{"formula": "LiInO2", "sg": "I41/amd", "xc": "DFT (r2SCAN)", "average volume per atom [Å³/atom]": 10.9}